{"compound": "ordered Cd0.5Zn0.5Te", "space_group": "I-42d, tetragonal", "system": "neutral vacancy on the Te sublattice (V_Te), Te-rich growth conditions", "method": "r²SCANh", "E_form [eV]": 3.02}
{"compound": "Ti2MnPdSb2", "space_group": "R3m, rhombohedral", "system": "neutral vacancy on the Pd sublattice (V_Pd), Pd-rich growth conditions", "method": "DFT (r2SCAN)", "E_form [eV]": 1.85}